First-principles data

SrMg2Ti2O7 (Imm2) / MS1 / calculated band gap 2.25 eV